Computed values

According to PBE0-D3(BJ)//ωB97X-D3(BJ), the gas-phase dissociative ionization e⁻ + PhNHMe → Ph⁺ + NHMe + 2 e⁻ (parent molecule: N-methylaniline) has a thermodynamic threshold energy at 0 K of 12.46 eV.